Calculated properties

hybrid DFT (HSE06) run on diamond (carbon), Se substitutional, in its lowest form at each charge (remark: it may have changed its form) finished: change in defect formation energy at +1% strain under uniaxial stress along [110] for charge state 0, most favorable orientation = -716 meV